Computed values

Within LDA, SnCu2Te2S (#9) (remark: doubtful: it includes the strain energy of another functional's geometry) is found to have a formation energy per atom of -0.1 eV per atom.
Sc3Ir2Ga4 (C2/m) was studied in r2SCAN+SOC, where its mean density of states in a window of roughly ±0.2 eV centred on E_F equals 0.447 states/eV per atom.
Within LDA, a neutral missing oxygen atom (2-fold site) in glaserite-type Mo2NaK3O8 (#164) (42-atom cell, from the pure elements) (remark: doubtful: it includes the strain energy of another functional's geometry) is found to have a defect formation enthalpy ΔH_f of 5.0 eV.
FeUSi(010) (#62) (3.8 Å film) was studied in MACE-MPA-0 (machine-learned potential), where its γ_surf equals 1.6 J/m².